Computed values

Calculations on Ni on Al's site in alpha-Al2O3 (space group R-3c) (charge 0, spin 1/2, about C1 symmetry, nucleus: O with 3 Al at 1.85 to 1.96 Å and 1 Ni at 1.98 Å, 1.98 Å from the atom with the most spin) with PBEsol on HSE06 geometries yield an isotropic ¹⁷O hyperfine coupling a of -34.4 MHz, an axial ¹⁷O hyperfine coupling b (A∥ = a + 2b) of -11.1 MHz, a quadrupole coupling eQVzz/h of ¹⁷O of 2.61 MHz and a net spin on the atom (in its Voronoi cell) of 0.061 electrons.
Calculations on H in an interstitial position paired with Ta incorporated on the Hf sublattice in baddeleyite-type HfO2 (charge +1, spin 1/2, about C1 symmetry, nucleus: O with 1 H at 1.91 Å, 1 Ta at 2.06 Å and 2 Hf at 2.08 to 2.14 Å, 2.06 Å from the atom with the most spin) with HSE (remark: this charge is never the stable one) yield an isotropic ¹⁷O hyperfine coupling a of 3.54 MHz, an axial ¹⁷O hyperfine coupling b (A∥ = a + 2b) of -3.91 MHz, a quadrupole coupling eQVzz/h of ¹⁷O of -1.74 MHz, a field-gradient asymmetry η of 0.52, a net spin on the atom (in its Voronoi cell) of 0.039 electrons and a net p spin on the atom (in its PAW sphere) of 0.005 electrons.